DFT results

According to r²SCAN+SOC, Co₄Ir₅ in Immm, no. 71 has an orbital moments (spins along b, Co) of 0.069 μB.

At the DFT (r2SCAN) level, Zr3Ni2PtZn3 in P-62m shows a field gradient Vzz (Pt) of 13.2 ×10²¹ V/m² and a field gradient's asymmetry (Pt) of 0.00.

According to DFT (r2SCAN), Y3MgAu2 in P4/mmm has a field gradient Vzz (Au) of -5.77 ×10²¹ V/m² and a field gradient's asymmetry (Au) of 0.00.

At the DFT (r2SCAN) level, Au-197 Mossbauer data on Pd₃Au₃Ga₂ in P6̄2m, no. 189 shows a quadrupole splitting (Au) of -0.84 mm/s, a field gradient Vzz (Au) of -7.81 ×10²¹ V/m² and a field gradient's asymmetry (Au) of 0.30.

According to DFT (r2SCAN), Gd2Ir2Cu in Immm has a field gradient Vzz (Ir) of -34.3 ×10²¹ V/m² and a field gradient's asymmetry (Ir) of 0.85.

According to r²SCAN+rVV10, La₈Ir₃Te₄Se in R3̄m, no. 166 has a field gradient Vzz (Ir) of -8.74 ×10²¹ V/m², a field gradient's asymmetry (Ir) of 0.43, a quadrupole coupling size (Ir) of 172 MHz and a highest NQR line (Ir) of 88.8 MHz.

At the DFT (r2SCAN) level, Sc₄Ni₂Pt in R3̄m, no. 166 shows a field gradient Vzz (Pt) of -0.90 ×10²¹ V/m² and a field gradient's asymmetry (Pt) of 0.00.

According to DFT (r2SCAN), CuAuSi in Fmmm, no. 69 has a field gradient Vzz (Au) of 27.0 ×10²¹ V/m² and a field gradient's asymmetry (Au) of 0.17.

According to r²SCAN shifted to the HSE06 gap, Cs₂CuPdO₄ in Amm2, no. 38 has a refractive index at 589 nm of 1.27.

According to r²SCAN with HSE06 band edges, interstitial O in ilmenite-type MgGeO3 in R-3 (remark: further charges may be stable) has a zero phonon line (electron capture at charge +1) of 4.20 eV, a relaxation energy (electron capture at charge +1) of 1.24 eV, a mean phonon energy (electron capture at charge +1) of 86 meV, a lower bound on the Huang Rhys factor (electron capture at charge +1) of 14.4, a classical barrier to nonradiative capture (electron capture at charge +1) of 1.77 eV and an emission peak if radiative (electron capture at charge +1) of 2.96 eV.

According to HSE06+SOC, electron transport in Bi₆GeSe₁₀ in R3̄m, no. 166 has a highest power factor over relaxation time (300 K) of 1.5 ×10¹⁰ W/(m K² s) and a highest power factor over relaxation time (600 K) of 5.0 ×10¹⁰ W/(m K² s).

At the hybrid DFT (HSE06) level, antisite B on the C sublattice in MgB₂C₂ in Cmce, no. 64 (8f site, fractional coordinates 0, 0.08, 0.77) shows a transition level above valence band (+1/0) of 0.02 eV, a transition level below conduction band (+1/0) of 1.87 eV, a transition level above valence band (0/-1) of 0.45 eV and a transition level below conduction band (0/-1) of 1.44 eV.

At the r²SCAN+rVV10 shifted to the HSE06 gap level, Na₃Pu₂SbSe₆ in C2/m, no. 12 shows a refractive index at long wavelengths of 2.49, a refractive index at 589 nm of 2.67, a birefringence at long wavelengths of 0.233, a birefringence at 589 nm of 0.325 and an onset of direct absorption at 1 per μm of 2.50 eV.

At the DFT (r2SCAN) level, Sr2PtGa4Sn2 in I4/mmm shows a field gradient Vzz (Pt) of 2.36 ×10²¹ V/m² and a field gradient's asymmetry (Pt) of 0.00.

According to DFT (r2SCAN), the 193Ir Mössbauer spectrum of CaIr2Ga3 in Cmcm has a quadrupole splitting (Ir) of -3.19 mm/s, a field gradient Vzz (Ir) of -20.2 ×10²¹ V/m² and a field gradient's asymmetry (Ir) of 0.37.

According to DFT (r2SCAN), Ta₂Ir₂GaSb in I4̄2d, no. 122 has a field gradient Vzz (Ir) of -11.4 ×10²¹ V/m² and a field gradient's asymmetry (Ir) of 0.90.

At the DFT (r2SCAN) level, Ir-193 Mossbauer data on Ir₂InGa in P4/mmm, no. 123 shows a quadrupole splitting (Ir) of 1.37 mm/s, a field gradient Vzz (Ir) of 8.88 ×10²¹ V/m² and a field gradient's asymmetry (Ir) of 0.00.

According to DD-RSH-CAM, Sn on Sb's site in Ba5Sb4 in Cmce (site 8f at 0 0.11 0.61) (remark: further charges may be stable) has a transition level above valence band (0/-1) of 0.13 eV and a transition level below conduction band (0/-1) of 0.66 eV.

According to DFT (r2SCAN), the 197Au Mössbauer spectrum of La4Ag3Au2 in P-3m1 has a quadrupole splitting (Au) of -0.59 mm/s, a field gradient Vzz (Au) of -5.59 ×10²¹ V/m² and a field gradient's asymmetry (Au) of 0.00.

According to r²SCAN+rVV10, BaAg₂SnSe₂S₂ in C2, no. 5 has a rms displacement at 298 K (S, a) of 0.125 Å, a rms displacement at 298 K (S, b) of 0.118 Å and a rms displacement at 298 K (S, c) of 0.114 Å.

According to DFT (r2SCAN), Au-197 Mossbauer data on Sr₂MgAu in Amm2, no. 38 has a quadrupole splitting (Au) of 1.12 mm/s, a field gradient Vzz (Au) of 10.3 ×10²¹ V/m² and a field gradient's asymmetry (Au) of 0.43.

At the r²SCAN with HSE06 band edges level, O incorporated on the N sublattice in La₂GaN₃ in C2/c, no. 15 (8f site, fractional coordinates 0.17, 0.32, 0.37) shows a transition level below conduction band (+1/-1) of 0.13 eV.

According to r²SCAN+rVV10 with HSE06 band edges, a native Sm interstitial in NaSmSe₂ in R3̄m, no. 166 (optimal growth conditions for forming the defect) (remark: further charges may be stable) has a formation energy with Fermi level in mid gap of -0.29 eV.

At the DFT (r2SCAN) level, F-terminated diamond(110) contacted by ZrCr₂ shows an interface energy of -4.77 J/m².

According to DFT (r2SCAN), ZnPdRh₂O₆ in Cmmm, no. 65 has a spin wave stiffness of 549 meV Å² and an exchange stiffness of 3.4 pJ/m.

At the DFT (r2SCAN) level, Ir-193 Mossbauer data on Y₂IrSi₃ in Fmmm, no. 69 shows a quadrupole splitting (Ir) of 5.54 mm/s, a field gradient Vzz (Ir) of 35.9 ×10²¹ V/m² and a field gradient's asymmetry (Ir) of 0.08.

At the r²SCAN+SOC level, CoNbTe₂ in Cmce, no. 64 shows a magnetic anisotropy constant of 0.39 MJ/m³ and a magnetic anisotropy energy of 0.22 meV per magnetic atom.

According to r²SCAN+rVV10, CsSrNpBr₆ in Cc, no. 9 has a magnetisation of 0.14 T.

At the r²SCAN with HSE06 band edges level, interstitial Nd in NdB3O6 in C2/c (remark: 4f levels left out) shows a transition level below conduction band (0/-1) of 1.35 eV and a transition level below conduction band (-1/-2) of 0.99 eV.

At the r²SCAN+rVV10 level, pertechnetyl fluoride in P2₁/c, no. 14 (T/K = 300) shows a lattice thermal conductivity (b) of 2.0 W/(m K).

At the r²SCAN+SOC level, ScCo₃Al₂ in P3̄m1, no. 164 shows a magnetic anisotropy constant of 0.087 MJ/m³ and a magnetic anisotropy energy of 0.014 meV per magnetic atom.

At the r²SCAN+rVV10 level, VP2S6 in P1 shows a rms displacement along one axis at 298 K (V) of 0.098 Å, a rms displacement along one axis at 298 K (P) of 0.093 Å and a rms displacement along one axis at 298 K (S) of 0.108 Å.